Nb6Mo5Ga (No. 71) by r²SCAN => 4d-projected electron count per Nb site in the occupied bands 4.2, EF-referenced center of mass of the occupied Nb 4d partial DOS -2.23 eV, 4d-projected electron count per Mo site in the occupied bands 5.3, EF-referenced center of mass of the occupied Mo 4d partial DOS -2.10 eV, 4s-projected electron count per Ga site in the occupied bands 1.1, EF-referenced center of mass of the occupied Ga 4s partial DOS -7.19 eV